DFT results

[DFT-PBEsol] Ru-Co compound Ru4Co3 (space group R-3m), (11-20) facet, film thickness 6.5 Å: vacuum work function = 4.59 eV
[DFT-r2SCAN] Sc-Au compound ScAu2 (space group I4/mmm), (001) facet, film thickness 17.6 Å: vacuum work function = 4.81 eV
[DFT-PBEsol] Ta2BP, (11-20) thin film, around 8 Å in thickness, indices relative to the ordered structure's axes, outermost B exchanged for C: vacuum work function = 4.26 eV
[DFT-PBEsol] Li2Pt3B (space group P4332), (001) surface, 8.4 Å film: vacuum work function = 4.50 eV
[PBE+D3(BJ)] ZrPI (space group P3m1), isolated sheet, 4-layer (remark: doubtful): vacuum work function = 6.38 eV
[DFT-PBEsol] Ga2AlAs2Sb (space group Imm2), (010) facet, film thickness 6.2 Å (remark: doubtful): vacuum work function = 4.82 eV
[DFT-PBEsol] LaBiOSe2 (space group P4/nmm), (100) facet, film thickness 6.2 Å: vacuum work function = 3.57 eV
[DFT-PBEsol] Mg2Fe2Cl2I5Br, isolated sheet: vacuum work function = 5.00 eV
[DFT-r2SCAN] BaNiS2 (space group P4/nmm), (100) surface, 4.4 Å film (remark: doubtful): vacuum work function = 3.76 eV
[DFT-r2SCAN] WTiO4 (space group I-4m2), (100) surface, 5.8 Å film: vacuum work function = 4.20 eV
[rev-vdW-DF2] BiCrS2Br2 (space group Pmm2), isolated sheet, number of layers: 1 (remark: doubtful): vacuum work function = 6.33 eV
[DFT-r2SCAN] yttrium titanium germanide (YTiGe) (space group P4/nmm), (100) facet, film thickness 6.0 Å: vacuum work function = 3.71 eV
[rev-vdW-DF2] Ta-Nb-Ru compound TaNb3Ru4, (010) thin film, around 12 Å in thickness, indices relative to the ordered structure's axes, outermost Nb exchanged for W: vacuum work function = 5.02 eV
[DFT-PBE] lead cadmium telluride (PbCdTe2), neutral lead vacancy defect (Vac_{Pb}) in a sheet, periodic cell with 36 atoms (remark: doubtful): vacuum work function = 3.69 eV
[DFT-PBEsol] Ni-Sn-Bi compound Ni3Sn2Bi2 (space group C2/m), (001) facet, film thickness 10.5 Å: vacuum work function = 4.24 eV
[DFT-PBEsol] hcp Pb, (0001) facet, film thickness 11.7 Å: vacuum work function = 3.81 eV; vs expt.: Pb (Fm-3m): work function = 4 eV (photoelectric)